We ran PET-OMat-S (machine-learned potential) on Ba$_2$Sr$_2$RhAu (P$\bar{4}$m2) and found that its highest zone-centre vibration of the computed cell is 120.3 cm⁻¹. We ran r²SCAN+D3(BJ) on TiSn$_2$S$_6$ (P$\bar{3}$1m) and found that its highest zone-centre vibration of the computed cell is 348.3 cm⁻¹. When AlIn$_3$As$_4$ (P$\bar{4}$3m) is calculated with PET-MAD-S 1.6 (machine-learned potential), the highest zone-centre vibration of the computed cell is 325.6 cm⁻¹. When NbPt$_3$S$_8$ (P$\bar{3}$m1) is calculated with HSE06+D3(BJ), the highest zone-centre vibration of the computed cell is 368.1 cm⁻¹.